Calculated properties

enargite-type Cu3PS4, Sb substitutional on S (Sb_{S}) (site 1 of 3), 1-in-16 replacement | r2SCAN+D3(BJ)-ATM | total magnetic moment per cell 1 μ_B | maximum local spin moment 0.180 μ_B
delafossite CuInO2 (R-3m), Ge substitutional on O (Ge_{O}), 1-in-26 replacement | DFT-r2SCAN | total magnetic moment per cell 2 μ_B | maximum local spin moment 0.271 μ_B
CrVO4-type InVO4, Sc substitutional on vanadium (Sc_{V}), 1-in-6 replacement | DFT-PBEsol | total magnetic moment per cell 2 μ_B | maximum local spin moment 0.659 μ_B
β-MgMoO4 (C2/m), Pd substitutional on Mg (Pd_{Mg}) (site 1 of 2), 1-in-4 replacement | PBEsol+SOC | total magnetic moment per cell 1.989 μ_B | maximum local spin moment 1.237 μ_B | maximum on-site orbital magnetic moment (absolute value) 0.190 μ_B
Cs2Li4AsSb (Pmm2), Pt substituting for Li (next to 1 As, 3 Li and 2 Sb), 1 in 16 | r2SCAN+rVV10 (remark: doubtful) | total magnetic moment per cell 0.500 μ_B | maximum local spin moment 0.147 μ_B
chalcopyrite AgInS2 (I-42d), Ta substitutional on In (Ta_{In}), 1-in-8 replacement | r2SCAN+rVV10 (remark: doubtful: the moment doesn't fit the electron count, so bands are partly filled on this k-mesh) | total magnetic moment per cell 1.778 μ_B | maximum local spin moment 0.844 μ_B
ordered Rb0.5K0.5AuS (Amm2), P substitutional on S (P_{S}) (6-fold site), 1-in-8 replacement | DFT-PBEsol | total magnetic moment per cell 1 μ_B | maximum local spin moment 0.299 μ_B
NaAgF4 (Fmmm), Mg substituting for Na, 1 in 4 | MVS | total magnetic moment per cell 1.001 μ_B | maximum local spin moment 0.209 μ_B
orthorhombic LaScO3 (Pnma), P substituting for O (5-fold site), 4.17% P | DFT-r2SCAN | total magnetic moment per cell 1 μ_B | maximum local spin moment 0.449 μ_B
Rb2PdCl3I (Amm2), neutral Cl vacancy (site 1 of 2), 28-atom cell | DFT (LDA) | total magnetic moment per cell 1 μ_B | maximum local spin moment 0.560 μ_B
Sc2HfSiO7 (Cm), neutral Hf vacancy defect (Vac_{Hf}), cell size N_atoms = 44 | DFT-PBEsol | total magnetic moment per cell 4 μ_B | maximum local spin moment 0.699 μ_B
SrBi2Al2O7 (R32), Sn substitutional on Bi (Sn_{Bi}), 1-in-8 replacement | DFT-r2SCAN | total magnetic moment per cell 1 μ_B | maximum local spin moment 0.114 μ_B
Ta2VPd9 (P4/mmm), neutral Ta vacancy, 24-atom cell | DFT-HSE06 (remark: not the ground state) | total magnetic moment per cell 3.583 μ_B | maximum local spin moment 1.915 μ_B
ordered Rb0.5K1.5CuAs (Pm), neutral Rb vacancy defect (Vac_{Rb}), cell size N_atoms = 32 | DFT-r2SCAN (remark: doubtful: the moment doesn't fit the electron count, so bands are partly filled on this k-mesh) | total magnetic moment per cell 0.534 μ_B | maximum local spin moment 0.056 μ_B
Rb2ScInCl6 (R-3), neutral Cl vacancy defect (Vac_{Cl}), cell size N_atoms = 30 | DFT-r2SCAN | total magnetic moment per cell 1 μ_B | maximum local spin moment 0.249 μ_B
Cs2TeCl4I2 (I4/mmm), neutral Cl vacancy defect (Vac_{Cl}), cell size N_atoms = 36 | r2SCAN+rVV10 | total magnetic moment per cell 1 μ_B | maximum local spin moment 0.360 μ_B
Rb2YScSe4 (P2/m), Hf substitutional on Sc (Hf_{Sc}), 1-in-4 replacement | r2SCAN+D3(BJ)-ATM (remark: doubtful) | total magnetic moment per cell 0.309 μ_B | maximum local spin moment 0.057 μ_B
tavorite LiNiSO4F, Pb substitutional on Li (Pb_{Li}), 1-in-4 replacement | MS-B86bl (remark: doubtful) | total magnetic moment per cell 0.292 μ_B | maximum local spin moment 1.629 μ_B
KO2Cl (Cmcm), Se substitutional on Cl (Se_{Cl}), 1-in-8 replacement | DFT-PBEsol | total magnetic moment per cell 1 μ_B
K3Ta2NbO9 (Cmmm), Ti substitutional on Nb (Ti_{Nb}), 1-in-4 replacement | DFT-r2SCAN (remark: doubtful: the moment doesn't fit the electron count, so bands are partly filled on this k-mesh) | total magnetic moment per cell 0.827 μ_B | maximum local spin moment 0.036 μ_B
beta1-K2UF6, Ca substitutional on K (Ca_{K}), 25% Ca doping | PBEsol+SOC (remark: doubtful: the moment doesn't fit the electron count, so bands are partly filled on this k-mesh) | total magnetic moment per cell 4.188 μ_B | maximum local spin moment 2.031 μ_B | maximum on-site orbital magnetic moment (absolute value) 3.877 μ_B
ordered Ta0.5Nb1.5O5 (P1), neutral Nb vacancy defect (Vac_{Nb}) (site 1 of 3), cell size N_atoms = 28 | DFT-PBEsol (remark: doubtful: it relaxed to a cell whose proportions differ from the given one's by over 8%) | total magnetic moment per cell 1 μ_B | maximum local spin moment 0.370 μ_B
Ga4Al3AsSb6 (P1), neutral Ga vacancy (site 4 of 4), 42-atom cell | DFT-PBEsol (remark: doubtful: the moment doesn't fit the electron count, so bands are partly filled on this k-mesh) | total magnetic moment per cell 0.837 μ_B | maximum local spin moment 0.076 μ_B
Al2O3 (Pbcn), Ce substitutional on Al (Ce_{Al}), 1-in-16 replacement | DFT-PBEsol | total magnetic moment per cell 1 μ_B | maximum local spin moment 0.856 μ_B
Lu2Si2O7 (C2/m), Be substitutional on Si (Be_{Si}), 1-in-6 replacement | DFT-PBEsol | total magnetic moment per cell 2 μ_B | maximum local spin moment 0.392 μ_B
Sr3V2O8 (R-3m), Na substitutional on Sr (Na_{Sr}) (10-fold site), 1-in-6 replacement | MS0 | total magnetic moment per cell 1 μ_B | maximum local spin moment 0.186 μ_B
GaAlS3 (Cmc2_1), neutral Al vacancy defect (Vac_{Al}), cell size N_atoms = 30 | TASK | total magnetic moment per cell 2.929 μ_B | maximum local spin moment 0.387 μ_B
double perovskite Sr2AlNbO6, As substitutional on O (As_{O}), 1-in-24 replacement | DFT (LDA) | total magnetic moment per cell 1.002 μ_B | maximum local spin moment 0.300 μ_B
Mg4CuO5 (I4/mmm), Au substitutional on Cu (Au_{Cu}), 1-in-5 replacement | DFT-HSE06 | total magnetic moment per cell 3 μ_B | maximum local spin moment 0.736 μ_B
Na2MgAlF7 (Imma), neutral F vacancy defect (Vac_{F}) (next to 2 Mg), cell size N_atoms = 44 | DFT-r2SCAN | total magnetic moment per cell 1 μ_B | maximum local spin moment 0.029 μ_B
KMgSbCl6 (P312), Ge substitutional on Sb (Ge_{Sb}), 16.7% Ge doping | HLE16 | total magnetic moment per cell 1.012 μ_B | maximum local spin moment 0.327 μ_B
Ba3RuFe2O9 (P-3m1), Re substitutional on Fe (Re_{Fe}), 1-in-4 replacement | DFT-HSE06 (remark: doubtful) | total magnetic moment per cell 19 μ_B | maximum local spin moment 4.192 μ_B